wurtzite GaN (space group P63mc), As on N's site next to Mn on Ga's site, charge 0, spin 2, about C3v symmetry, nucleus: Ga with 3 N at 1.93 to 1.94 Å and 1 As at 2.30 Å, 3.86 Å from the atom with the most spin, mean of 3 alike by HSE06 → ⁶⁹Ga quadrupole coupling constant 8.78 MHz, quadrupolar asymmetry parameter ηQ 0.84, ∫(ρ↑ − ρ↓) dV over the atom's Voronoi cell 0.001 electrons, Ns↑ − Ns↓ in the atom's PAW sphere 0.002 electrons, site-projected net spin of p character (PAW sphere) 0.004 electrons, Nd↑ − Nd↓ in the atom's PAW sphere -0.001 electrons